formula & case & method & result \\
\hline
gaseous H3PO3 & name: phosphonic acid & ωB97X-D3(BJ) & Hirshfeld charge on each OH group -0.03 e; Hirshfeld group charge of PH 0.51 e; Hirshfeld charge on the O atom not bonded to H -0.43 e \\
gaseous B2(OH)4 & name: tetrahydroxydiboron & ωB97X-D3(BJ) & Hirshfeld charge on each OH group -0.09 e; per-atom B Hirshfeld charge 0.18 e \\
gaseous H3PO3⁺ & doublet, cation of: phosphonic acid & ωB97X-D3(BJ) & Hirshfeld charge on each OH group 0.12 e; Hirshfeld group charge of PH 0.78 e; Hirshfeld charge on the O atom not bonded to H -0.02 e; sum of Hirshfeld atomic spin populations within each OH group 0.05; Hirshfeld group spin population ρ$_{spin}$(PH) 0.04; spin population (Hirshfeld) on the O atom with no O–H bond 0.86 \\